When cubic ZnPdP (space group F-43m) is calculated with DFT-r2SCAN, the density of electronic states g(E) within roughly 0.2 eV on either side of the Fermi level is 0.425 states/eV per atom, the average v_F is 7.357 10⁵ m/s, the directionally averaged bare plasma frequency is 6.359 eV and the direction-averaged ρλ is 9.359 10⁻¹⁶ Ω m². When tetragonal In₂Ga₂BAs₅ (space group I-4m2) ([110] axis strained uniaxially by +3%) is calculated with DFT-PBEsol, the lowest zone-center optical phonon frequency (negative if imaginary) is 43.38 cm-1. We ran B3LYP on monoclinic Na₃Cu₂AuC₆ (space group C2/m) and found that its average volume per atom is 18.6 Å3/atom. When orthorhombic Hf₂PbGeO₈ (space group Cmm2) is calculated with mBJ, the theoretical E_gap is 2.52 eV.